crystal & space group & case & theory & remark & result \\
\hline
In4Ga2As3Sb3 & P1 & neutral Ga-on-Sb antisite (next to 1 Ga and 3 In), 36-atom cell & DFT-r2SCAN & - & mean outward shift of the defect site's first shell of neighbours -0.174 Å; largest shift of a host atom 0.244 Å \\
intermetallic HfZrV$_{4}$ & F$\bar{4}$3m & point defect v$_{\mathrm{Zr}}^{0}$, supercell of 24 atoms & DFT-r2SCAN & - & mean outward shift of the defect site's first shell of neighbours 0.111 Å; largest shift of a host atom 0.191 Å \\
Ga$_{6}$PAs$_{5}$ & R3 & point defect V$_{\mathrm{Ga}}^{0}$ (site 3 of 4), supercell of 24 atoms & DFT-r2SCAN & - & mean outward shift of the defect site's first shell of neighbours -0.175 Å; largest shift of a host atom 0.206 Å \\
TiHfSi$_{2}$O$_{8}$ & Immm & point defect V$_{\mathrm{O}}^{0}$ (next to 1 Hf, 1 Si and 1 Ti), supercell of 48 atoms & DFT-r2SCAN & - & mean outward shift of the defect site's first shell of neighbours 0.144 Å; largest shift of a host atom 0.232 Å \\
NbZr$_{3}$C$_{2}$N$_{2}$ & P$\bar{6}$m2 & point defect V$_{\mathrm{Zr}}^{0}$ (next to 3 C and 3 N), supercell of 32 atoms & DFT-r2SCAN & - & mean outward shift of the defect site's first shell of neighbours 0.083 Å; largest shift of a host atom 0.111 Å \\
gallium aluminum arsenide (Ga$_{4}$Al$_{3}$As$_{7}$) & C2 & point defect V$_{\mathrm{Al}}^{0}$ (site 2 of 2), supercell of 56 atoms & DFT-r2SCAN & - & mean outward shift of the defect site's first shell of neighbours -0.200 Å; largest shift of a host atom 0.204 Å \\
Si$_{3}$Ge$_{2}$Sn & Pmm2 & point defect Sn$_{\mathrm{Ge}}^{0}$ (next to 4 Si), supercell of 24 atoms & DFT-r2SCAN & - & mean outward shift of the defect site's first shell of neighbours 0.126 Å; largest shift of a host atom 0.138 Å \\
intermetallic Au$_{4}$Cu & C2/m & point defect Au$_{\mathrm{Cu}}^{0}$, supercell of 30 atoms & DFT-r2SCAN & - & mean outward shift of the defect site's first shell of neighbours 0.047 Å; largest shift of a host atom 0.073 Å \\
yttrium aluminum oxide (Y$_{3}$AlO) & Pm$\bar{3}$m & point defect Al$_{\mathrm{Y}}^{0}$, supercell of 40 atoms & DFT-r2SCAN & - & mean outward shift of the defect site's first shell of neighbours 0.019 Å; largest shift of a host atom 0.127 Å \\
scandium indium aluminum nitride (Sc$_{3}$InAl$_{2}$N$_{6}$) & Cm & point defect In$_{\mathrm{Al}}^{0}$ (5-fold site), supercell of 36 atoms & DFT-r2SCAN & - & mean outward shift of the defect site's first shell of neighbours 0.127 Å; largest shift of a host atom 0.151 Å \\
Ti2MoSi2 & P4/mbm & neutral Mo vacancy, 40-atom cell & DFT-r2SCAN & - & mean outward shift of the defect site's first shell of neighbours -0.051 Å; largest shift of a host atom 0.122 Å \\
Rb$_{4}$HCl$_{2}$Br & P2/m & point defect V$_{\mathrm{Cl}}^{0}$ (site 2 of 2), supercell of 32 atoms & DFT-r2SCAN & - & mean outward shift of the defect site's first shell of neighbours 0.091 Å; largest shift of a host atom 0.122 Å \\
Ta5GaB2 & Fmmm & neutral Ga vacancy, 32-atom cell & DFT-r2SCAN & - & mean outward shift of the defect site's first shell of neighbours -0.035 Å; largest shift of a host atom 0.083 Å \\
Hg$_{3}$Cd$_{4}$Se$_{3}$Te$_{4}$ & Cm & point defect V$_{\mathrm{Te}}^{0}$ (site 4 of 4), supercell of 42 atoms & DFT-r2SCAN & - & mean outward shift of the defect site's first shell of neighbours -0.401 Å; largest shift of a host atom 0.921 Å \\
cadmium mercury zinc sulfide (CdHg$_{4}$ZnS$_{6}$) & Cm & point defect V$_{\mathrm{Hg}}^{0}$ (site 1 of 2), supercell of 36 atoms & DFT-PBEsol & - & mean outward shift of the defect site's first shell of neighbours -0.213 Å; largest shift of a host atom 0.281 Å \\
intermetallic Ta$_{12}$V & R$\bar{3}$m & point defect v$_{\mathrm{V}}^{0}$, supercell of 52 atoms & DFT-r2SCAN & - & mean outward shift of the defect site's first shell of neighbours -0.270 Å; largest shift of a host atom 0.323 Å \\
CoCs$_{2}$S$_{2}$F & P$\bar{3}$m1 & point defect Co$_{\mathrm{S}}^{0}$, supercell of 24 atoms & DFT-r2SCAN & doubtful & mean outward shift of the defect site's first shell of neighbours 0.218 Å; largest shift of a host atom 0.332 Å \\
CaLa2In9 & P4/mmm & neutral In vacancy (site 1 of 4), 24-atom cell & DFT-r2SCAN & - & mean outward shift of the defect site's first shell of neighbours -0.029 Å; largest shift of a host atom 0.251 Å \\
intermetallic Fe$_{3}$Pt$_{4}$PdNi$_{4}$ & Pm & point defect V$_{\mathrm{Fe}}^{0}$ (next to 5 Ni and 7 Pt), supercell of 24 atoms & DFT-PBEsol & - & mean outward shift of the defect site's first shell of neighbours -0.007 Å; largest shift of a host atom 0.048 Å \\
intermetallic HfTiMoCu & P4mm & point defect Mo$_{\mathrm{Hf}}^{0}$, supercell of 32 atoms & DFT-r2SCAN & doubtful: a label or description may not fit the structure that was computed & mean outward shift of the defect site's first shell of neighbours -0.051 Å \\
ScFeIrRh & F-43m & neutral Ir vacancy, 32-atom cell & DFT-r2SCAN & - & mean outward shift of the defect site's first shell of neighbours -0.076 Å; largest shift of a host atom 0.186 Å \\
TiPtS2Se2 & Pm & neutral Pt vacancy, 24-atom cell & r²SCAN+rVV10 & - & mean outward shift of the defect site's first shell of neighbours -0.236 Å; largest shift of a host atom 1.663 Å \\
intermetallic PtAu$_{2}$Zn & I$\bar{4}$m2 & point defect V$_{\mathrm{Au}}^{0}$ (site 1 of 2), supercell of 32 atoms & DFT-r2SCAN & - & mean outward shift of the defect site's first shell of neighbours -0.086 Å; largest shift of a host atom 0.199 Å \\
VPt3Te8 & P-3m1 & neutral Te vacancy (site 1 of 4), 36-atom cell & rVV10 & - & mean outward shift of the defect site's first shell of neighbours 0.277 Å; largest shift of a host atom 0.295 Å \\
L12 zirconium trialuminide & Pm$\bar{3}$m & point defect Zr$_{\mathrm{Al}}^{0}$, supercell of 32 atoms & DFT-r2SCAN & - & mean outward shift of the defect site's first shell of neighbours 0.019 Å; largest shift of a host atom 0.097 Å \\
intermetallic Ca$_{2}$Rh$_{3}$Zn & R$\bar{3}$m & point defect Zn$_{\mathrm{Rh}}^{0}$, supercell of 24 atoms & DFT-r2SCAN & - & mean outward shift of the defect site's first shell of neighbours 0.015 Å; largest shift of a host atom 0.082 Å \\
platinum copper boride (Pt$_{9}$Cu$_{3}$B$_{5}$) & P$\bar{6}$2m & point defect V$_{\mathrm{Cu}}^{0}$, supercell of 34 atoms & DFT-r2SCAN & - & mean outward shift of the defect site's first shell of neighbours -0.022 Å; largest shift of a host atom 0.070 Å \\
barium lanthanum silver sulfide (BaLaAgS$_{3}$) & P2$_{1}$/m & point defect V$_{\mathrm{La}}^{0}$, supercell of 24 atoms & DFT-r2SCAN & - & mean outward shift of the defect site's first shell of neighbours 0.205 Å; largest shift of a host atom 1.216 Å \\
intermetallic Zr$_{2}$Ga & P6$_{3}$/mmc & point defect V$_{\mathrm{Zr}}^{0}$ (14-fold site), supercell of 36 atoms & DFT-r2SCAN & - & mean outward shift of the defect site's first shell of neighbours -0.018 Å; largest shift of a host atom 0.274 Å \\
intermetallic CaZn$_{2}$Al$_{2}$ & I4/mmm & point defect Ca$_{\mathrm{Al}}^{0}$, supercell of 25 atoms & DFT-r2SCAN & - & mean outward shift of the defect site's first shell of neighbours 0.141 Å; largest shift of a host atom 0.201 Å \\
intermetallic Zr$_{3}$RhGa$_{5}$ & P31m & point defect V$_{\mathrm{Zr}}^{0}$, supercell of 27 atoms & DFT-r2SCAN & - & mean outward shift of the defect site's first shell of neighbours -0.033 Å; largest shift of a host atom 0.110 Å \\
intermetallic Nb$_{2}$MoCu & P4/mmm & point defect Nb$_{\mathrm{Cu}}^{0}$, supercell of 32 atoms & DFT-r2SCAN & - & mean outward shift of the defect site's first shell of neighbours 0.017 Å; largest shift of a host atom 0.124 Å \\